gaseous PtCl4, name: platinum tetrachloride by ωB97M-V//ωB97X-D3(BJ) -> ground-state 2S + 1 value 3
gaseous B(AsH3)⁻, in loosely held pieces, anion of: (arsine)boron by ωB97M-V//ωB97X-D3(BJ) -> ground-state 2S + 1 value 3
gaseous Ru(Me-amd)2(CO)2, Me-amd: N,N'-dimethylacetamidinato by ωB97M-V//PBE0-D3(BJ) -> spin multiplicity of the lowest-energy spin state 1
gaseous In(NH3), name: ammineindium by ωB97M-V//ωB97X-D3(BJ) -> ground-state 2S + 1 value 2